AcCsS<sub>2</sub> in R-3m, S-site Cl (ClS), on 1 of 14 sublattice sites by GGA-PBEsol (remark: doubtful) => net spin magnetization integrated over the cell 0.130 Bohr magnetons, largest local magnetic moment (spin contribution) 0.006 Bohr magnetons
AlScO<sub>3</sub> perovskite, Al-site Fe (FeAl), on 1 of 8 sublattice sites by r²SCAN => net spin magnetization integrated over the cell 5 Bohr magnetons, largest local magnetic moment (spin contribution) 4.020 Bohr magnetons
2H-MoSe<sub>2</sub>, Mo-site vanadium, 12.5% V doping by LDA (remark: doubtful) => net spin magnetization integrated over the cell 0.009 Bohr magnetons, largest local magnetic moment (spin contribution) 0.002 Bohr magnetons
Sn<sub>2</sub>Sr<sub>3</sub>O<sub>7</sub> in Cmcm, Sr-site Rb (RbSr) (5-fold site), on 1 of 6 sublattice sites by r²SCAN => net spin magnetization integrated over the cell 1 Bohr magnetons, largest local magnetic moment (spin contribution) 0.145 Bohr magnetons
CuKS in P6<sub>3</sub>/mmc, neutral Cu antisite on the S site (CuS), 24-atom supercell by r2SCAN+D3(BJ) (remark: doubtful) => net spin magnetization integrated over the cell 0.125 Bohr magnetons, largest local magnetic moment (spin contribution) 0.015 Bohr magnetons
Au<sub>3</sub>MnTi<sub>4</sub> in P4/mmm, Ti-site Zr (ZrTi) (13-fold site), 12.5% Zr doping by GGA-PBEsol (remark: doubtful) => net spin magnetization integrated over the cell 2.067 Bohr magnetons
open-framework Si (Si24) in Cmcm, Ag substituting for Si (site 1 of 3), 2.78% Ag by SCC-DFTB (tight binding) (remark: doubtful) => net spin magnetization integrated over the cell 0.294 Bohr magnetons, largest local magnetic moment (spin contribution) 0.076 Bohr magnetons
Ge<sub>2</sub>As<sub>2</sub>Te<sub>5</sub> in P-3m1, As-site W (WAs), on 1 of 8 sublattice sites by rev-vdW-DF2 (remark: doubtful: the moment doesn't fit the electron count, so bands are partly filled on this k-mesh) => net spin magnetization integrated over the cell 2.63 Bohr magnetons, largest local magnetic moment (spin contribution) 1.449 Bohr magnetons
Cd<sub>3</sub>STe<sub>2</sub> in P3m1, Cd-site Ag (AgCd) (next to 1 S and 3 Te), 8.33% Ag doping by GGA-PBEsol (remark: doubtful: the moment doesn't fit the electron count, so bands are partly filled on this k-mesh) => net spin magnetization integrated over the cell 0.533 Bohr magnetons, largest local magnetic moment (spin contribution) 0.070 Bohr magnetons
Mg<sub>3</sub>BN<sub>3</sub> in P4/mmm, neutral interstitial B (B<sub>i</sub>), 56-atom supercell by BEEF-vdW => net spin magnetization integrated over the cell 1 Bohr magnetons, largest local magnetic moment (spin contribution) 0.067 Bohr magnetons
CuNi<sub>14</sub>Pt in Amm2, neutral Ni monovacancy (VNi) (site 2 of 7), 48-atom supercell by r²SCAN (remark: doubtful) => net spin magnetization integrated over the cell 30.24 Bohr magnetons
Ba<sub>2</sub>GeP<sub>2</sub> in P2<sub>1</sub>/c, Ge-site Al (AlGe), on 1 of 8 sublattice sites by r2SCAN+D3(BJ) => net spin magnetization integrated over the cell 1 Bohr magnetons, largest local magnetic moment (spin contribution) 0.086 Bohr magnetons
RuLaSbO<sub>6</sub> in P312, Ru-site Fe (FeRu), on 1 of 6 sublattice sites by r²SCAN => net spin magnetization integrated over the cell 16 Bohr magnetons, largest local magnetic moment (spin contribution) 4.074 Bohr magnetons
ilmenite-type TiZnO<sub>3</sub>, Ti-site Mg (MgTi), on 1 of 8 sublattice sites by WC => net spin magnetization integrated over the cell 1.957 Bohr magnetons, largest local magnetic moment (spin contribution) 0.192 Bohr magnetons
chalcopyrite AgAlS2 in I-42d, Pt substituting for Ag, 1 in 8 by TASK => net spin magnetization integrated over the cell 1 Bohr magnetons, largest local magnetic moment (spin contribution) 0.593 Bohr magnetons
AsP<sub>3</sub>, As-site Pb (PbAs) in a sheet, on 1 of 12 sublattice sites by r²SCAN => net spin magnetization integrated over the cell 1 Bohr magnetons, largest local magnetic moment (spin contribution) 0.155 Bohr magnetons